Computed values

HgMn2Zn2STe4 (P1) / HLE16 / average electron effective mass: 0.17 m_0